First-principles data

1. amorphous InGaZnO4 of low density (5.53 g/cm³), O atom (bonded to 2 Ga and 1 Zn; 2.80 Å from the defect) at an O vacancy (charge 0; the missing O was bonded to 1 In, 2 Ga and 1 Zn; nearest metals Zn at 1.5 Å, Ga at 1.7 Å, Ga at 2.3 Å, In at 2.4 Å and Ga at 3.7 Å): LAK on r2SCAN geometries (remark: such values missed their lab check; a learned potential made the glass) electric quadrupole coupling constant C_Q of the O-17 nucleus 4.73 MHz